compound; space group; method; V/N [Å3/atom]
LaY2Cu; P4/mmm; SevenNet-0 (machine-learned potential); 28.4